First-principles data

compound	symmetry	system	functional	remark	result
Ba3Ti2MoO9	P-3m1	-	PBEsol+DMFT	-	largest lasting moment of a d shell in the paramagnet 1.489 μB; largest instantaneous moment of a d shell 2.038 μB
Sc3Zr3MnSb2	P-62m	Re substituting for Mn, 25% Re	PBEsol+DMFT	-	largest lasting moment of a d shell in the paramagnet 1.336 μB; largest instantaneous moment of a d shell 2.415 μB
alpha-O4Sr2V	-	-	PBEsol+DMFT	-	largest lasting moment of a d shell in the paramagnet 0.691 μB; largest instantaneous moment of a d shell 1.577 μB
Co2NiPt	#139	-	PBEsol+DMFT	-	largest lasting moment of a d shell in the paramagnet 1.248 μB; largest instantaneous moment of a d shell 1.780 μB; mass enhancement of the quasiparticles 2.858
CrB-type manganese monoboride	-	(1 0 0) facet, 4.4 Å film	PBEsol+DMFT	-	largest lasting moment of a d shell in the paramagnet 3.299 μB; largest instantaneous moment of a d shell 3.515 μB
Mo3Se7TaTe	#156	-	PBEsol+DMFT	-	largest lasting moment of a d shell in the paramagnet 0.047 μB; largest instantaneous moment of a d shell 1.770 μB
C5TiZr4	#139	(0 0 1) facet, 11.5 Å film	PBEsol+DMFT	-	largest lasting moment of a d shell in the paramagnet 0.000 μB; largest instantaneous moment of a d shell 1.481 μB; mass enhancement of the quasiparticles 1.013
Au2MgMn	#123	Zn(Mn) center, 1 in 8	PBEsol+DMFT	-	largest lasting moment of a d shell in the paramagnet 3.773 μB; largest instantaneous moment of a d shell 3.862 μB
1T-chromium diselenide	-	-	PBEsol+DMFT	-	largest lasting moment of a d shell in the paramagnet 2.695 μB; largest instantaneous moment of a d shell 3.068 μB
CrP2Ru	#26	(1 1 0) facet, 8.1 Å film	PBEsol+DMFT	-	largest lasting moment of a d shell in the paramagnet 2.746 μB; largest instantaneous moment of a d shell 3.171 μB
Fe2GeSi	P4/mmm	-	PBEsol+DMFT	-	largest lasting moment of a d shell in the paramagnet 0.123 μB; largest instantaneous moment of a d shell 1.610 μB; mass enhancement of the quasiparticles 1.266
Ba3Hf2O9V	#164	-	PBEsol+DMFT	-	largest lasting moment of a d shell in the paramagnet 0.982 μB; largest instantaneous moment of a d shell 1.529 μB
YCuF6	R-3	neutral O interstitial, 32-atom cell	PBEsol+DMFT	-	largest lasting moment of a d shell in the paramagnet 1.798 μB; largest instantaneous moment of a d shell 1.845 μB
Al8Ni7Si	#227	far pair	PBEsol+DMFT	-	largest lasting moment of a d shell in the paramagnet 0.035 μB; largest instantaneous moment of a d shell 0.931 μB
MnO3Sc	#14	S(O) center (site 1 of 3), 1 in 24	PBEsol+DMFT	not the ground state	largest lasting moment of a d shell in the paramagnet 3.922 μB; largest instantaneous moment of a d shell 4.019 μB
Mo3Se8V	#187	Cr(Mo) center (site 2 of 2), 1 in 9	PBEsol+DMFT	-	largest lasting moment of a d shell in the paramagnet 0.596 μB; largest instantaneous moment of a d shell 2.016 μB
BaCrF6In	#156	neutral V(Cr) center, 54-atom cell	PBEsol+DMFT	-	largest lasting moment of a d shell in the paramagnet 2.942 μB; largest instantaneous moment of a d shell 3.022 μB
C2Fe4GaZn	#187	neutral Fe(Zn) center, 32-atom cell	PBEsol+DMFT	-	largest lasting moment of a d shell in the paramagnet 2.658 μB; largest instantaneous moment of a d shell 2.825 μB
CuFePt6	#123	-	PBEsol+DMFT	-	largest lasting moment of a d shell in the paramagnet 2.891 μB; largest instantaneous moment of a d shell 3.044 μB
Co5Te6	#148	-	PBEsol+DMFT	-	largest lasting moment of a d shell in the paramagnet 0.345 μB; largest instantaneous moment of a d shell 1.409 μB; mass enhancement of the quasiparticles 1.502
FeGa	#166	-	PBEsol+DMFT	-	largest lasting moment of a d shell in the paramagnet 1.417 μB; largest instantaneous moment of a d shell 2.127 μB
RuNi8	I4/mmm	-	PBEsol+DMFT	-	largest lasting moment of a d shell in the paramagnet 0.484 μB; largest instantaneous moment of a d shell 1.595 μB
Ba2NiO4	#139	neutral V(Ni) center, 35-atom cell	PBEsol+DMFT	-	largest lasting moment of a d shell in the paramagnet 0.009 μB; largest instantaneous moment of a d shell 1.173 μB
Ta2CrPd9	P4/mmm	-	PBEsol+DMFT	-	largest lasting moment of a d shell in the paramagnet 4.480 μB; largest instantaneous moment of a d shell 4.543 μB